Simulation summary

compound; space group; system; theory; result
Sn2SiO4; P2, monoclinic; -; r²SCAN+rVV10; "D_calc 5.16 g cm⁻³; formation energy ΔEcp relative to the most competing phases 48 meV/atom; atomization energy per atom 5.40 eV per atom"
BeMgTe2; I-42d, tetragonal; start: r²SCAN; GW (G0W0 from r²SCAN); calculated band gap 3.5 eV
AgAt; F-43m, cubic; -; HSE; calculated band gap 1.4 eV
AuRu3Sc; Pmma, orthorhombic; -; r²SCAN; "D_calc 11.67 g cm⁻³; formation energy ΔEcp relative to the most competing phases 79 meV/atom; atomization energy per atom 5.58 eV per atom; D(EF) 0.62 per eV per atom"
Na2Sn2Se3; Cc; start: r²SCAN; GW (G0W0 from r²SCAN); calculated band gap 2.4 eV
Cu2PbO3; Cmme, orthorhombic; -; HSE; calculated band gap 2.7 eV
SrNi5Si3; Cmcm; -; r²SCAN; average volume per atom 14 A^3/atom
Co3(AsO4)2; R-3m; -; r²SCAN+U; average volume per atom 11 A^3/atom
Ag3VO4; C2/c; -; r²SCAN; electronic contribution to the dielectric constant from r2SCAN 5.75
Fe2Ni3TeO9; P3c1, trigonal; -; r²SCAN+U; net spin moment 0.1 μ_B/atom
AlFeCu2O5; P-1, triclinic; -; r²SCAN+U; calculated minimum direct band gap 1.02 eV
As2Te3; R3c, rhombohedral; -; r²SCAN+D4; net spin moment 0.0 μ_B/atom
Zr3O; C2/m, monoclinic; -; r²SCAN; "D_calc 6.71 g cm⁻³; atomization energy per atom 6.38 eV per atom; D(EF) 0.683 per eV per atom"
Co2NdCa; R3m, rhombohedral; -; r²SCAN; average volume per atom 25 A^3/atom
Sn3Co3As4; P21/c, monoclinic; -; r²SCAN+rVV10; "D_calc 7.82 g cm⁻³; formation energy ΔEcp relative to the most competing phases 47 meV/atom; atomization energy per atom 3.90 eV per atom; D(EF) 0.36 per eV per atom"
NiMn2Ge2; P-6m2, hexagonal; -; r²SCAN; stabilization energy of the best altermagnetic state over the best non-altermagnetic state -175.6 meV per magnetic atom
PtY2O5; Cc, monoclinic; -; r²SCAN; "D_calc 7.23 g cm⁻³; formation energy ΔEcp relative to the most competing phases 198 meV/atom; atomization energy per atom 6.07 eV per atom"
ZnBeGe2Sb4; I-42m, tetragonal; -; r²SCAN; incompressibility 55 GPa
ScFeSb2O6; Immm, orthorhombic; -; r²SCAN+U+rVV10; calculated band gap 0.6 eV
Sr2CrOsO6; R-3; -; r²SCANh; "r²SCANh bandgap Eg 2.01 eV; r²SCANh direct–fundamental gap difference 0.54 eV"
Cu2OsTi8Te; C2/m, monoclinic; -; HSE06+D3; "D_calc 7.60 g cm⁻³; formation energy ΔEcp relative to the most competing phases 38 meV/atom"
Ir6MnMo; P-6m2, hexagonal; -; r²SCAN+rVV10; average volume per atom 14 A^3/atom
BeZn4O5; I-4, tetragonal; -; r²SCAN; calculated minimum direct band gap 1.93 eV
MoAl2O6; P21/c, monoclinic; -; r²SCAN; "D_calc 4.34 g cm⁻³; atomization energy per atom 6.06 eV per atom"
Cu4WSe5; Cm; -; r²SCAN+rVV10; calculated band gap 0.0 eV
Co2CuGe3; P212121; -; r²SCAN; formation energy from the elements 0.0 eV per atom
Ni2Sr2KO6; C2, monoclinic; -; r²SCAN+U; average volume per atom 13 A^3/atom
K3SbSe4(11-20); R3c, rhombohedral; -; r²SCAN+rVV10; ionisation energy 4.2 eV
BiPb2TlO4; Pmn21, orthorhombic; -; r²SCAN+rVV10; net spin moment 0.0 μ_B/atom
CoNbB; Pmmn, orthorhombic; -; r²SCAN; "max. atomic moment 1.22 μB; volume magnetization μ0M 0.00 T; abs(P(EF)) 0.00 %; energy of the lowest non-ferromagnetic order relative to the ferromagnetic state -8 meV per magnetic atom"
Al4Ni3Ge3; Im-3m, cubic; -; r²SCAN; "shear modulus G 40 GPa; elastic modulus (E) 107 GPa"
CuK4Sb3; P-1, triclinic; -; r²SCAN; net spin moment 0.0 μ_B/atom